Simulation summary

SrCd2Ag (space group P4/mmm, No. 123), on the lattice of SrIn2Ag by PET-OMat-S (machine-learned potential) (remark: without LO-TO splitting) => highest optical phonon frequency at Γ 98 1/cm
YSc2Al2N5 (space group R-3m, No. 166) by DFT-PBE => density 4.602 g/cm^3, mean NN distance 2.191 Å, a 3.151 Å, c-axis length 38.13 Å, ⟨d⟩ from the Al site to its 6 NNs 2.140 Å